BaZnAlGa2 [Imm2] | r2SCAN | bulk modulus: 54 GPa
Sc3Au4 [I4/mmm] | PBEsol | bulk modulus: 110 GPa
RhSbS [Pmn21], on the lattice of RhAsS | r2SCAN | bulk modulus: 233 GPa
aluminium monosulfide [Pnnm, no. 58] | PET-OMat-S (machine-learned potential) | bulk modulus: 34 GPa